## Cl6UY (#148)
r²SCAN+U shifted to the HSE06 gap results
E_onset (direct absorption, α = 1/μm): 3.01 eV
calculated optical absorption onset relative to Eg: 0.01 eV
E_onset (direct absorption, α = 10/μm): 3.21 eV
optical absorption coefficient for vertical transitions at a wavelength of 589 nm: 0.00 per μm
ideal solar conversion efficiency of a 0.5 micron thick PV cell without phonon-assisted absorption: 4.4 %

## Ag4Ga4Zn3 (#47)
r2SCAN results
Fermi-level density of states: 0.29 per eV per atom

## BiCaSn (#63)
r²SCAN+rVV10 results
Im ε_inter at ħω = 0.5 eV: 70
Im ε_inter at ħω = 0.75 eV: 45
Im ε_inter at ħω = 1 eV: 31
Im ε_inter at ħω = 1.25 eV: 24
Im ε_inter at ħω = 1.5 eV: 25
Im ε_inter at ħω = 2 eV: 18

## YZnSn2 (P4/mmm)
r2SCAN results
heat of formation: -0.4 eV/atom

## C2EuKO6 (#15)
r²SCAN shifted to the HSE06 gap results
real part of the refractive index for E ∥ c at 589 nm: 1.64
refractive index at 589 nm normal to the bc plane: 1.85
refractive index n along [010] at λ = 589 nm: 1.99

## I4KMnRb (#11)
r²SCAN+U+rVV10 results
magnitude of ms(Mn) with SOC: 4.49 μ_B

## Ag2PoS6V3 (#189)
HSE06 results
calculated Eg^dir: 0.77 eV
calculated fundamental gap including spin–orbit effects: 0.74 eV

## Fe3V (#225)
r2SCAN results
CIELAB lightness: 79
a*: -5
color parameter b*: 2
chroma C*: 5

## AlGa4Pd (#140)
r2SCAN results
3p-projected electron count per Al site in the occupied bands: 1.9
barycentre of the filled part of the Al 3p band referenced to the Fermi energy: -4.68 eV

## Li2PbSSe3Si (#8)
r2SCAN results
electron DOS mass mde: 1.1 m₀
effective density of states for electrons at T = 300 K: 3e+19 cm^-3
ΔE to next CB: 0.53 eV
hole effective mass: 0.74 m₀
effective hole mass for density of states calculations: 1.9 m₀
effective density of states in the valence band at 300 K: 6.6e+19 cm^-3

## Zr3NiIr2InGa2 (Amm2)
r2SCAN results
modulus of rigidity: 63.0 GPa
Young's modulus: 167 GPa
Poisson's ratio ν: 0.33
calculated density: 10.4 g/cm3
K: 159 GPa
universal anisotropy: 2.3

## La4SiPSe2 (P2/m)
r²SCAN+rVV10 results
intraband plasma frequency: 3.23 eV
square root of the mean-square Fermi velocity: 6.43 ×10⁵ m/s
product of electrical resistivity ρ and carrier mean free path λ: 30.3 ×10⁻¹⁶ Ω m²
ħω_p,min: 3.16 eV
Drude plasma energy (maximum over directions): 3.27 eV
ρλ along the most favorable axis: 29.4 ×10⁻¹⁶ Ω m²